Compound	Space group	System	Theory	Mean in-plane stress, positive in tension [GPa]
KLaHfTiO₆	Pmm2	-1.2% biaxial strain in the (100) plane	PBEsol	-4.248